Simulation summary

With GGA-PBE, we obtain for Va_W (q = 0) (next to 5 S and 1 Se) in a sheet of W3S5Se (27-atom supercell, referenced to the pure elements) (remark: doubtful: it includes the strain energy of another functional's geometry) a ΔEf of 6.34 eV.